Calculated properties

Within HSE06, non-defect Si–Si bond near the interface of Si(001) covered by SiO2 (0.2 Å into the amorphous SiO2 from interface 2, at a site bonded to 1 O + 3 Si) (remark: one site in one model) is found to have a shortest distance across the site, Si-Si (charge state 0) of 2.35 Å.